Calculated properties

With DD-PBE0 on HSE06 geometries, we obtain for a pair made of a La-on-Al substitution and a F-on-O substitution in alpha-aluminium oxide (charge 0, spin 1/2, about C1 symmetry, nucleus: O with 4 Al at 1.86 to 1.98 Å, 1.9 Å from the atom with the most spin) (remark: this charge is never the stable one) an isotropic ¹⁷O hyperfine coupling a of -59.5 MHz, an axial ¹⁷O hyperfine coupling b (A∥ = a + 2b) of -4.37 MHz, a quadrupole coupling eQVzz/h of ¹⁷O of 2.24 MHz and a net spin on the atom (in its Voronoi cell) of 0.037 electrons. Calculations on the Rh interstitial in m-hafnium dioxide (charge 0, spin 1/2, about C1 symmetry, nucleus: O with 3 Hf at 2.07 to 2.15 Å and 1 Rh at 2.30 Å, 2.3 Å from the atom with the most spin) with HSE06 (remark: this charge is never the stable one) yield an isotropic ¹⁷O hyperfine coupling a of -43.5 MHz, an axial ¹⁷O hyperfine coupling b (A∥ = a + 2b) of -11.3 MHz, a quadrupole coupling eQVzz/h of ¹⁷O of -1.66 MHz, a field-gradient asymmetry η of 0.86, a net spin on the atom (in its Voronoi cell) of 0.069 electrons and a net s spin on the atom (in its PAW sphere) of 0.005 electrons. Calculations on Hg on Zr's site in monoclinic ZrO2 (P21/c) (charge -1, spin 1/2, about C1 symmetry, nucleus: O with 3 Zr at 2.15 to 2.25 Å and 1 Hg at 2.22 Å, 4.37 Å from the atom with the most spin) with PBEsol on HSE06 geometries (remark: this charge is never the stable one) yield an isotropic ¹⁷O hyperfine coupling a of -22.9 MHz, an axial ¹⁷O hyperfine coupling b (A∥ = a + 2b) of -17.1 MHz, a quadrupole coupling eQVzz/h of ¹⁷O of -3.70 MHz and a net spin on the atom (in its Voronoi cell) of 0.108 electrons. With HSE06, we obtain for N on O's site next to Si on Hf's site in HfSiO4 (I41/amd) (charge -2, spin 1/2, about C1 symmetry, nucleus: O with 2 Si at 1.65 to 1.79 Å and 1 Hf at 2.22 Å, 1.79 Å from the atom with the most spin) an isotropic ¹⁷O hyperfine coupling a of -19.6 MHz, an axial ¹⁷O hyperfine coupling b (A∥ = a + 2b) of -6.41 MHz, a quadrupole coupling eQVzz/h of ¹⁷O of 4.00 MHz, a field-gradient asymmetry η of 0.60, a net spin on the atom (in its Voronoi cell) of 0.036 electrons and a net s spin on the atom (in its PAW sphere) of 0.002 electrons.